Relaxed structures from a DFT study of AlEt3 adsorbed on bare In0.5Ga0.5As(110)

They can include metastable forms and reference structures, such as a clean host or a free molecule. Learned potentials proposed many of the starting structures, and made any amorphous part.

A slab (AlAs30C6Ga15H15In15), relaxed in r2SCAN+rVV10 with the first 24 atoms held:
82
Lattice="10.1604 0 0 -0.0606 14.3474 0 0 0 30" pbc="T T F"
As 9.29 2.441 5
As 2.495 7.223 5.001
As 5.863 12.005 5.002
As 2.868 0.101 5.187
As 6.235 4.884 5.186
As 9.6 9.665 5.185
In 0.324 0.246 5.726
In 3.692 5.027 5.726
In 7.057 9.808 5.729
Ga 7.025 2.679 5.833
Ga 0.23 7.46 5.834
Ga 3.598 12.243 5.835
As 5.894 1.146 7.337
In 0.028 3.471 7.277
As 9.26 5.927 7.338
In 3.393 8.253 7.279
As 2.467 10.711 7.339
In 6.761 13.036 7.279
Ga 3.418 1.101 7.382
Ga 6.785 5.884 7.382
Ga -0.008 10.668 7.379
As 2.648 3.445 7.492
As 6.013 8.226 7.495
As 9.381 13.01 7.493
As 5.931 4.766 9.436
As 9.285 9.543 9.432
As 2.497 14.338 9.437
In 6.86 2.315 9.479
As 9.482 2.28 9.534
Ga 3.451 4.675 9.495
As 2.673 7.044 9.533
In 0.045 7.082 9.494
Ga 6.806 9.46 9.489
As 6.043 11.827 9.537
In 3.418 11.89 9.475
Ga 0.012 14.265 9.483
As 2.544 3.523 11.487
As 5.902 8.242 11.458
Ga 6.826 13.127 11.501
As 9.291 13.117 11.5
As 6.117 1.09 11.633
Ga 0.073 3.451 11.609
As 9.42 5.794 11.635
Ga 3.434 8.207 11.596
As 2.608 10.55 11.589
In 3.502 1.076 11.663
In 6.787 5.749 11.749
In -0.016 10.639 11.679
Ga 0.346 7.351 13.135
Ga 3.549 12.158 13.099
In 7.088 9.666 13.241
In 0.303 0.326 13.277
In 3.689 5.002 13.293
Ga 7.04 2.353 13.579
As 5.941 12.008 13.572
As 9.503 2.661 13.787
As 2.682 7.368 13.789
As 2.724 14.232 13.946
As 6.139 4.623 14.035
As 9.545 9.427 13.987
H 7.378 0.288 14.738
H 9.293 12.664 14.735
H 5.59 0.728 14.875
C 6.627 1.009 15.102
C 9.322 13.026 15.773
Al 6.309 13.158 15.784
H 9.433 14.12 15.763
H 0.08 12.625 16.211
C 6.881 1.585 16.491
H 3.995 12.387 16.534
C 8.055 12.617 16.523
H 7.907 1.951 16.568
H 8.027 11.521 16.598
H 6.218 2.435 16.662
C 4.719 13.1 16.945
H 4.201 14.066 16.923
H 6.721 0.887 17.322
H 8.116 12.971 17.559
H 5.548 11.739 18.448
C 5.057 12.714 18.392
H 5.736 13.434 18.858
H 4.165 12.662 19.022

A slab (AlAs30C6Ga15H15In15), relaxed in r2SCAN+rVV10 with the first 24 atoms held:
82
Lattice="10.1604 0 0 -0.0606 14.3474 0 0 0 30" pbc="T T F"
As 9.29 2.441 5
As 2.495 7.223 5.001
As 5.863 12.005 5.002
As 2.868 0.101 5.187
As 6.235 4.884 5.186
As 9.6 9.665 5.185
In 0.324 0.246 5.726
In 3.692 5.027 5.726
In 7.057 9.808 5.729
Ga 7.025 2.679 5.833
Ga 0.23 7.46 5.834
Ga 3.598 12.243 5.835
As 5.894 1.146 7.337
In 0.028 3.471 7.277
As 9.26 5.927 7.338
In 3.393 8.253 7.279
As 2.467 10.711 7.339
In 6.761 13.036 7.279
Ga 3.418 1.101 7.382
Ga 6.785 5.884 7.382
Ga -0.008 10.668 7.379
As 2.648 3.445 7.492
As 6.013 8.226 7.495
As 9.381 13.01 7.493
As 5.926 4.772 9.443
As 9.297 9.547 9.433
As 2.497 14.33 9.436
In 6.841 2.318 9.483
As 9.466 2.268 9.529
Ga 3.444 4.699 9.482
In 0.054 7.09 9.484
As 2.678 7.058 9.532
Ga 6.816 9.462 9.492
As 6.043 11.832 9.536
In 3.416 11.87 9.49
Ga 0.016 14.252 9.483
Ga 0.103 3.515 11.522
As 2.561 3.556 11.483
As 5.908 8.295 11.482
As 9.265 13.053 11.459
As 6.054 1.011 11.623
As 9.434 5.828 11.624
Ga 3.442 8.227 11.595
As 2.639 10.575 11.629
Ga 6.798 13.01 11.597
In 3.425 1.084 11.681
In 6.805 5.831 11.714
In 0.009 10.586 11.711
Ga 3.709 12.146 13.129
In 0.348 0.141 13.24
Ga 7.016 2.604 13.162
Ga 0.297 7.315 13.29
In 7.035 9.805 13.261
In 3.597 4.992 13.404
As 9.41 2.478 13.616
As 2.702 7.417 13.77
As 6.046 12.159 13.789
As 6.122 4.66 14.007
As 9.497 9.443 14.002
As 2.747 14.213 13.976
H 2.309 3.186 14.502
H 0.395 5.81 14.619
H 8.79 5.773 14.971
C 9.785 5.63 15.402
C 2.139 3.622 15.503
H 2.401 4.698 15.492
Al 0.125 3.703 15.709
H 7.591 2.092 16.307
H 4.055 2.923 16.342
C 2.979 2.886 16.546
H 9.897 7.57 16.451
H 2.698 1.832 16.592
C 10.029 6.499 16.633
H 0.881 6.363 17.026
H 7.465 3.664 17.076
C 7.925 2.676 17.172
C 9.454 2.764 17.231
H 9.882 1.758 17.327
H 9.336 6.22 17.43
H 2.82 3.309 17.54
H 7.493 2.201 18.058
H 9.755 3.287 18.149

A slab (AlAs30C6Ga15H15In15), relaxed in r2SCAN+rVV10 with the first 24 atoms held:
82
Lattice="10.1604 0 0 -0.0606 14.3474 0 0 0 30" pbc="T T F"
As 9.29 2.441 5
As 2.495 7.223 5.001
As 5.863 12.005 5.002
As 2.868 0.101 5.187
As 6.235 4.884 5.186
As 9.6 9.665 5.185
In 0.324 0.246 5.726
In 3.692 5.027 5.726
In 7.057 9.808 5.729
Ga 7.025 2.679 5.833
Ga 0.23 7.46 5.834
Ga 3.598 12.243 5.835
As 5.894 1.146 7.337
In 0.028 3.471 7.277
As 9.26 5.927 7.338
In 3.393 8.253 7.279
As 2.467 10.711 7.339
In 6.761 13.036 7.279
Ga 3.418 1.101 7.382
Ga 6.785 5.884 7.382
Ga -0.008 10.668 7.379
As 2.648 3.445 7.492
As 6.013 8.226 7.495
As 9.381 13.01 7.493
As 5.93 4.763 9.434
As 9.291 9.548 9.434
As 2.499 14.338 9.444
In 6.848 2.307 9.483
As 9.472 2.276 9.531
Ga 3.448 4.679 9.491
As 2.676 7.049 9.536
In 0.048 7.088 9.488
Ga 6.81 9.47 9.484
As 6.039 11.832 9.531
In 3.413 11.883 9.485
Ga 0.017 14.264 9.482
As 2.541 3.513 11.481
As 5.897 8.271 11.459
Ga 6.836 13.08 11.523
As 9.293 13.121 11.483
As 6.068 1.046 11.625
Ga 0.075 3.444 11.594
As 9.433 5.793 11.628
Ga 3.43 8.227 11.597
As 2.626 10.576 11.624
In 3.438 1.049 11.714
In 6.802 5.804 11.712
In -0.003 10.649 11.68
Ga 0.342 7.363 13.128
In 7.081 9.707 13.24
Ga 3.588 12.17 13.163
Ga 7.091 2.533 13.29
In 3.668 5.023 13.26
In 0.229 0.21 13.405
As 5.982 12.044 13.617
As 9.496 2.635 13.769
As 2.678 7.377 13.789
As 6.13 4.661 14.002
As 9.54 9.431 13.975
As 2.694 14.226 14.008
H 9.039 12.757 14.501
H 7.191 1.03 14.623
H 5.424 0.993 14.97
C 6.418 0.85 15.403
C 8.871 13.188 15.504
H 9.134 14.264 15.497
Al 6.857 13.27 15.709
H 4.157 11.666 16.307
H 0.625 12.483 16.339
H 6.528 2.79 16.453
C 9.71 12.446 16.543
C 6.659 1.718 16.635
H 9.427 11.393 16.585
H 7.67 1.582 17.031
H 4.037 13.238 17.077
C 4.493 12.249 17.173
C 6.023 12.331 17.231
H 6.448 11.323 17.325
H 5.963 1.44 17.43
H 9.551 12.865 17.539
H 4.06 11.774 18.058
H 6.326 12.852 18.15

A slab (AlAs30C6Ga15H15In15), relaxed in r2SCAN+rVV10 with the first 24 atoms held:
82
Lattice="10.1604 0 0 -0.0606 14.3474 0 0 0 30" pbc="T T F"
As 9.29 2.441 5
As 2.495 7.223 5.001
As 5.863 12.005 5.002
As 2.868 0.101 5.187
As 6.235 4.884 5.186
As 9.6 9.665 5.185
In 0.324 0.246 5.726
In 3.692 5.027 5.726
In 7.057 9.808 5.729
Ga 7.025 2.679 5.833
Ga 0.23 7.46 5.834
Ga 3.598 12.243 5.835
As 5.894 1.146 7.337
In 0.028 3.471 7.277
As 9.26 5.927 7.338
In 3.393 8.253 7.279
As 2.467 10.711 7.339
In 6.761 13.036 7.279
Ga 3.418 1.101 7.382
Ga 6.785 5.884 7.382
Ga -0.008 10.668 7.379
As 2.648 3.445 7.492
As 6.013 8.226 7.495
As 9.381 13.01 7.493
As 5.929 4.763 9.434
As 9.29 9.544 9.434
As 2.493 14.337 9.436
In 6.855 2.311 9.482
As 9.477 2.277 9.531
Ga 3.448 4.676 9.496
As 2.672 7.048 9.535
In 0.044 7.08 9.494
Ga 6.809 9.465 9.485
As 6.043 11.83 9.535
In 3.418 11.89 9.477
Ga 0.01 14.264 9.486
As 5.898 8.243 11.446
As 2.538 3.521 11.487
Ga 6.831 13.12 11.501
As 9.295 13.122 11.506
As 6.104 1.084 11.633
Ga 0.067 3.437 11.608
As 9.419 5.784 11.631
Ga 3.432 8.217 11.598
As 2.626 10.569 11.61
In 3.489 1.072 11.665
In 6.786 5.755 11.739
In -0.003 10.647 11.677
Ga 0.343 7.345 13.124
Ga 3.556 12.176 13.141
In 7.096 9.658 13.22
In 0.283 0.302 13.33
In 3.678 5.01 13.285
Ga 6.999 2.388 13.567
As 5.961 11.999 13.579
As 9.479 2.656 13.78
As 2.675 7.372 13.786
As 6.126 4.655 14.032
As 9.549 9.419 13.972
As 2.723 14.253 13.969
H 7.368 0.376 14.592
H 9.191 12.575 14.649
H 5.597 0.709 14.976
C 6.636 1.032 15.094
C 8.876 12.992 15.618
Al 6.888 13.115 15.627
H 9.248 14.031 15.668
H 8.063 1.973 16.424
C 7.042 1.587 16.454
H 3.808 12.809 16.527
H 6.389 2.424 16.71
H 9.18 11.142 16.73
H 0.447 12.164 16.682
C 9.516 12.181 16.75
C 5.865 12.707 17.248
H 6.98 0.874 17.284
H 5.877 11.61 17.332
C 4.423 13.21 17.336
H 4.368 14.3 17.257
H 9.253 12.593 17.727
H 6.441 13.056 18.114
H 3.944 12.928 18.278

The free adsorbate (AlC6H15), relaxed in r2SCAN+rVV10:
22
AlC6H15
Al -0.36 -0.111 -0.189
C 0.23 2.668 -0.72
C -0.334 1.417 -1.423
H 0.282 3.532 -1.388
H -0.385 2.966 0.134
H 1.242 2.499 -0.341
H 0.284 1.193 -2.3
H -1.334 1.638 -1.809
C -1.887 -1.752 1.773
C -2.007 -0.613 0.752
H -1.164 -1.515 2.556
H -2.836 -1.974 2.267
H -1.545 -2.677 1.303
H -2.77 -0.861 0.002
H -2.405 0.287 1.24
C 2.511 -0.726 -0.693
C 1.313 -1.062 0.204
H 2.312 -0.974 -1.738
H 2.748 0.34 -0.666
H 3.417 -1.265 -0.402
H 1.568 -0.864 1.255
H 1.118 -2.143 0.184
